DFT results

hydroxylated m-HfO2(-111) slab with 2.3 singly coordinated and 2.3 bridge-bonded OH groups per nm² of surface, C atom (in C3H5O2; bonded to 3 H and C) of reacted EtCOOH (split into C3H5O2 (on Hf) and H (on O)), coverage 0.76 per nm² | r2SCAN on r2SCAN+rVV10 geometries (remark: other products may be lower) | C Bader charge (ground state) 0.06 e | Bader charge on C in the core-hole state, including the charge of the hole -1.11 e | number of electrons gained by the adsorbate on core-hole formation from Bader analysis, which overestimates the charge transfer 0.10
α-cristobalite SiO2(101) with 4.9 Q³ silanols/nm², C atom (in C16H42N4Zr; bonded to 3 H and C; one of 8 alike) of reacted Zr(NEt2)4 (turned into C16H42N4Zr (with H2 from the slab, on O)), coverage 0.61 per nm² | r2SCAN on r2SCAN+rVV10 geometries (remark: other products may be lower) | C Bader charge (ground state) 0.00 e | Bader charge on C in the core-hole state, including the charge of the hole -1.12 e | number of electrons gained by the adsorbate on core-hole formation from Bader analysis, which overestimates the charge transfer 0.07 | initial-state ΔBE(C 1s) range across like atoms (max − min) 0.50 eV
Ru(0001)-p(2×2)-O (θ = 1/4, hcp sites), C atom (in C5H5Ru; bonded to H, 2 C and Ru; one of 5 alike) of the adsorbed product of the step RuCp2 → Ru(C5H5)* + C5H5*, coverage 0.99 per nm² | r2SCAN on r2SCAN+rVV10 geometries (remark: the product may have lower forms) | C Bader charge (ground state) -0.13 e | Bader charge on C in the core-hole state, including the charge of the hole -1.23 e | number of electrons gained by the adsorbate on core-hole formation from Bader analysis, which overestimates the charge transfer 0.89 | initial-state ΔBE(C 1s) range across like atoms (max − min) 0.24 eV
pristine molybdenum (110) substrate, C atom (bonded to H and 2 C, and to 2 Mo of the surface; one of 4 alike) of intact adsorbed Ru(EtCp)2, coverage 0.89 per nm² | r2SCAN on r2SCAN+rVV10 geometries (remark: partly dissociated, with a bond stretched by over 18%) | C Bader charge (ground state) -0.39 e | Bader charge on C in the core-hole state, including the charge of the hole -1.22 e | number of electrons gained by the adsorbate on core-hole formation from Bader analysis, which overestimates the charge transfer 0.84 | initial-state ΔBE(C 1s) range across like atoms (max − min) 0.11 eV
H-terminated Si(100)-(2×1) (one H per dimer atom), C atom (in CH3In; bonded to 3 H and In) of reacted InMe3 (split into CH3In (on Si) and 2 × CH3 (on Si)), coverage 0.85 per nm² | r2SCAN on r2SCAN+rVV10 geometries (remark: other products may be lower) | C Bader charge (ground state) -0.37 e | Bader charge on C in the core-hole state, including the charge of the hole -1.22 e | number of electrons gained by the adsorbate on core-hole formation from Bader analysis, which overestimates the charge transfer 0.48
α-Al2O3 (0001) (hydroxylated, bridging OH: 15.3 nm⁻²), C atom (in C6H16HfN2; bonded to 3 H and N; one of 2 alike) of the adsorbed product of the step O-H* + O-Hf(NEtMe)3* → (O)2Hf(NEtMe)2* + HNEtMe (earlier: Hf(NEtMe)4 binds at O-H and loses NEtMe as HNEtMe), coverage 0.73 per nm² | r2SCAN on r2SCAN+rVV10 geometries (remark: the product may have lower forms) | C Bader charge (ground state) 0.40 e | Bader charge on C in the core-hole state, including the charge of the hole -0.75 e | number of electrons gained by the adsorbate on core-hole formation from Bader analysis, which overestimates the charge transfer 0.13